First-principles data

r2SCAN meta-GGA gives substitutional In on the Ga site paired with a Li interstitial defect in wurtzite gallium nitride (charge +1) an average Bader charge of 3 Ga atoms 3.8 Å from the defect center of 1.57 e and a N Bader charge (one atom, 4.4 Å from the defect center) of -1.62 e.